{"compound": "MgAl2GeN4", "space_group": "Cmc21", "method": "r²SCAN", "ρ_calc [g/cm^3]": 3.90, "cohesive energy per atom [eV atom⁻¹]": 5.14}
{"compound": "Be3SiS5", "space_group": "C2221", "method": "MPB, on r²SCAN+rVV10 with the gap of HSE06", "shortest wavelength with anomalous dispersion in a waveguide [nm]": 580}
{"compound": "niobium tungsten aluminum carbide Nb2W2AlC3", "space_group": "P63/mmc", "method": "r²SCAN", "K_0 [GPa]": 252}
{"compound": "Se11S", "space_group": "C2", "method": "r²SCAN+rVV10", "shear elastic modulus [GPa]": 11, "tensile modulus [GPa]": 28}
{"compound": "potassium actinium sulfide KAcS2", "space_group": "P4/mmm", "method": "r²SCAN+rVV10", "formation enthalpy [eV atom⁻¹]": -1.99}
{"compound": "RhBO3", "space_group": "P63/m", "method": "r²SCAN", "phonon thermal conductivity κ_ph in the direction where it is highest, from the Boltzmann equation with r2SCAN at 300 K [W/(m·K)]": 85.95}
{"compound": "iron silicide FeSi2", "space_group": "P4/mmm", "method": "r²SCAN", "ρ_calc [g/cm^3]": 5.06, "energy above the convex hull of competing phases [meV/atom]": 71, "cohesive energy per atom [eV atom⁻¹]": 4.88, "N(E_F) [per eV per atom]": 0.30, "measured": "density 4.75 g/cm³ (tetragonal)"}
{"compound": "titanium tungsten carbide Ti3W4C7", "space_group": "R-3m", "system": "(10-14) surface plane", "method": "r²SCAN", "surface energy σ [J m-2]": 3.23}
{"compound": "magnesium hafnium sulfide MgHf3S6", "space_group": "C2/m", "system": "(10-1) surface plane", "method": "r²SCAN+rVV10", "vacuum work function [eV]": 3.86}
{"compound": "Na3CaFe2(PO4)3", "space_group": "P-1", "method": "r²SCAN+U", "remark": "the magnetic order is undecided", "maximum magnetic moment on an individual atom [μB]": 3.44, "net magnetization [T]": 0.00, "lowest energy among non-FM spin configurations, referenced to FM [meV per magnetic atom]": -2}
{"compound": "lithium zinc titanium oxide Li2ZnTiO4", "space_group": "Pmn21", "method": "r²SCANh", "calculated VBM–CBM gap [eV]": 5.74}
{"compound": "yttrium tantalum iridium antimonide YTaIr2Sb2", "space_group": "Pmn21", "method": "r²SCAN", "mean atomic volume [Å^3/atom]": 21.5}
{"compound": "ruthenium silicide RuSi7", "space_group": "R-3", "method": "r²SCAN", "formation enthalpy [eV atom⁻¹]": -0.01}
{"compound": "LiCu4B10C10N10I5", "space_group": "P1", "system": "gap: HSE06, wavelength: 589, thickness: 500", "method": "r²SCAN+rVV10", "calculated Kane energy at the minimum direct band gap [eV]": 2.71}
{"compound": "tantalum niobium indium antimonide TaNb5InSb", "space_group": "Pmm2", "system": "elements: Nb and Ta", "method": "r²SCAN", "lowest Nb–Ta antisite pair formation energy [eV]": -0.01}
{"compound": "scandium copper nitride Sc2CuN", "space_group": "P4/nmm", "system": "spin-orbit: if heavy", "method": "phonons alone in r²SCAN, at 300 K", "phonon-limited electrical resistivity at 300 K (r2SCAN, including any spin-orbit correction) [μΩ·cm]": 21.65, "electron MFP at 300 K (r²SCAN, incl. SOC correction if any) [nm]": 10.4}
{"compound": "V2SiO5", "space_group": "Fddd", "system": "temperature: 600", "method": "Boltzmann equation in the hybrid HSE06", "remark": "without scattering by spins", "average lattice thermal conductivity at 600 K (HSE06) [W/(m·K)]": 7.7, "lattice contribution to the thermal conductivity at 600 K, minimized over direction (Boltzmann equation, HSE06 hybrid functional) [W/(m·K)]": 4.19, "lattice thermal conductivity anisotropy ratio κ_max/κ_min at 600 K (BTE, HSE06)": 2.31}
{"compound": "Sr2AlSiO6", "space_group": "Fm-3m", "method": "r²SCAN", "√⟨v_F²⟩ [10⁵ m/s]": 2.45, "a-axis plasma frequency [eV]": 2.49, "intraband plasma frequency for b-axis polarisation [eV]": 2.49, "ω_p (E ∥ c) [eV]": 2.49}
{"compound": "B2AsP", "space_group": "I-42d", "system": "temperature: 300", "method": "Boltzmann equation in the hybrid HSE06", "average lattice thermal conductivity at 300 K (HSE06) [W/(m·K)]": 292.3, "lattice contribution to the thermal conductivity at 300 K, minimized over direction (Boltzmann equation, HSE06 hybrid functional) [W/(m·K)]": 290.59, "lattice thermal conductivity anisotropy ratio κ_max/κ_min at 300 K (BTE, HSE06)": 1.01, "mean frequency-normalised phonon linewidth at 300 K from HSE06 Boltzmann transport [%]": 0.10, "relative weight of the Wigner coherence term in κ_lat at 300 K (BTE with the HSE06 hybrid functional) [%]": 0.00}
{"compound": "silver cadmium tin telluride Ag2CdSnTe4", "space_group": "I-4", "system": "temperature: 300, bands: hse06, carriers: holes, doping: 19", "method": "strained cells' levels (r²SCAN, without spin-orbit coupling)", "deformation potential E_def of the valence band [eV]": 2.9}
{"compound": "B5CN4", "space_group": "I-4", "method": "GGA-PBEsol", "magnetization M [μB per atom]": 0.00}
{"compound": "rubidium tin telluride Rb2SnTe4", "space_group": "P21/m", "method": "r²SCAN+rVV10", "formation enthalpy [eV atom⁻¹]": -0.67}
{"compound": "TmCoH3", "space_group": "Cmcm", "method": "HSE", "remark": "4f levels left out", "calculated VBM–CBM gap [eV]": 0.49}
{"compound": "Ag3SO4", "space_group": "P-3m1", "method": "r²SCAN", "mean atomic volume [Å^3/atom]": 15.1}
{"compound": "calcium lanthanum gallium oxide Ca2LaGa3O8", "space_group": "Pmc21", "method": "HSE", "formation enthalpy [eV atom⁻¹]": -2.58}
{"compound": "TiCl2", "space_group": "P-3m1", "method": "optB86b-vdW", "magnetization M [μB per atom]": 0.00}
{"compound": "intermetallic Pd5Ag3Au4", "space_group": "Pmm2", "method": "the Boltzmann equation for a metal (on r²SCAN's electron-phonon coupling, with PBEsol's spin-orbit correction)", "electron MFP at 300 K (r²SCAN, incl. SOC correction if any) [nm]": 55.2, "phonon-limited electrical resistivity at 300 K (r2SCAN, including any spin-orbit correction) [μΩ·cm]": 3.92, "ρ(300 K) for 8 nm × 8 nm wire (r2SCAN, SOC-corrected where applicable) [μΩ·cm]": 28.3, "Drude scattering time τ at 300 K [fs]": 68.0, "resistivity anisotropy ρ_max/ρ_min (r2SCAN, with any spin-orbit correction)": 1.63, "electrical resistivity due to phonon scattering at 300 K in the direction of highest conductivity (r²SCAN plus any spin-orbit coupling correction) [μΩ·cm]": 3.06}
{"compound": "molybdenum iron silicide MoFeSi", "space_group": "F-43m", "method": "r²SCAN+rVV10", "shear elastic modulus [GPa]": 126, "tensile modulus [GPa]": 321}
{"compound": "La2Th3O9", "space_group": "I-4m2", "method": "HSE", "static dielectric constant": 19.6}
{"compound": "ZnGa2GeN4", "space_group": "I-42m", "system": "temperature: 300", "method": "r²SCAN", "phonon thermal conductivity κ_ph in the direction where it is highest, from the Boltzmann equation with r2SCAN at 300 K [W/(m·K)]": 91.89, "κ_L (avg., isotopically pure, 300 K, r2SCAN-BTE) [W/(m·K)]": 98.11, "fractional four-phonon contribution to the inverse lifetime of heat-carrying phonons at 300 K from Boltzmann transport theory at the r2SCAN level [%]": 3.3, "phonon mean free path at 50% cumulative lattice thermal conductivity at 300 K (BTE, r2SCAN) [nm]": 355.3, "a-axis lattice thermal conductivity at 300 K (r2SCAN, phonon BTE) [W/(m·K)]": 87.02, "lattice thermal conductivity along the b axis at 300 K (BTE, r2SCAN) [W/(m·K)]": 87.02}
{"compound": "platinum gold sulfide PtAu2S4", "space_group": "Fmmm", "method": "r²SCAN+rVV10", "ρ_calc [g/cm^3]": 6.36, "cohesive energy per atom [eV atom⁻¹]": 3.76}
{"compound": "yttrium bismuth oxide Y6Bi2O7", "space_group": "P-4m2", "method": "r²SCAN+rVV10", "magnetization M [μB per atom]": 0.00}